Calculated properties

compound  symmetry  case  method  remark  result
Mn2GdSi2  I4/mmm  -  optPBE-vdW  -  near-Fermi-level density of states (DOS, window half-width ≈ 0.2 eV) 0.597 states/eV per atom; spin polarisation near the Fermi level -16.09 %; maximum atom-resolved spin moment 6.743 μ_B
Cs4PtO4  C2/m  -  r2SCAN meta-GGA  -  near-Fermi-level density of states (DOS, window half-width ≈ 0.2 eV) 1.217 states/eV per atom
RhPd2Cr  P4/mmm  -  r2SCAN meta-GGA  doubtful  near-Fermi-level density of states (DOS, window half-width ≈ 0.2 eV) 1.316 states/eV per atom; average electron speed at the Fermi level 3.082 10⁵ m/s; spin polarisation near the Fermi level 42.59 %; maximum atom-resolved spin moment 3.338 μ_B
WMo2Te6  C2/m  +1.2% biaxial strain in the (001) plane  HSE06 hybrid DFT  doubtful: the average over energy may be far from the value at the Fermi level itself, and can even change the other way  near-Fermi-level density of states (DOS, window half-width ≈ 0.2 eV) 0.464 states/eV per atom
In4AuAgLa2  Amm2  -  HSE06 hybrid DFT  -  near-Fermi-level density of states (DOS, window half-width ≈ 0.2 eV) 0.376 states/eV per atom; modulus of rigidity (Hill average) 32.82 GPa; Young's modulus E in the Hill approximation 84.81 GPa; Hill-averaged Poisson ratio 0.292; polycrystalline longitudinal sound velocity 3.587 km/s; aggregate shear-wave velocity V_S 1.944 km/s
CdTlZr4C2  P-6m2  -  r2SCAN meta-GGA  -  near-Fermi-level density of states (DOS, window half-width ≈ 0.2 eV) 0.506 states/eV per atom
Au4Pd3Hf2  C2/m  -  DFT-LDA  -  near-Fermi-level density of states (DOS, window half-width ≈ 0.2 eV) 0.325 states/eV per atom
SnTa3  Pm-3n  under an applied pressure of 6 GPa  HSE06 hybrid DFT  -  near-Fermi-level density of states (DOS, window half-width ≈ 0.2 eV) 0.727 states/eV per atom